{"compound": "(001) tetragonal NiPt surface", "space_group": "I41/amd", "system": "7.6 Å film", "method": "r2SCAN meta-GGA", "remark": "doubtful", "orbital moment of the most magnetic element [μ_B]": 0.024}